{"compound": "intermetallic LaPd4Al3", "space_group": "R-3m, No. 166", "method": "HSE06", "calculated Eg [eV]": 0.00}
{"compound": "intermetallic LaMnCo2", "space_group": "R-3m, No. 166", "method": "optB86b-vdW", "magnetization M [μB per atom]": 0.95}
{"compound": "Sn2SSe3", "space_group": "C2/m", "method": "rVV10", "density ρ [g cm⁻³]": 5.335, "average nearest-neighbour interatomic distance [Å]": 2.719, "lattice parameter a [Å]": 13.75, "unit-cell parameter b [Å]": 3.887, "length of lattice vector c [Å]": 13.44, "β (conventional cell) [deg]": 118.7}
{"compound": "intermetallic Ti2Al5Ag", "space_group": "Amm2, No. 38", "method": "PBEsol+SOC", "magnetization M [μB per atom]": 0.01}